Simulation summary

## hexagonal Gd₅Sb₃ (P6₃/mcm)
r2SCAN+rVV10 results
crystallographic density Dx: 8.45 g/cm3
energy above the convex hull of competing phases: 4 meV atom⁻¹
cohesion energy: 4.85 eV atom⁻¹
DOS at EF: 0.46 per eV per atom

## monoclinic Mg₂ZnS₃ (Cc)
r2SCAN+rVV10, without spin-orbit coupling, averaged at 300 K, over all directions results
direction-averaged hole mass: 1.29 m₀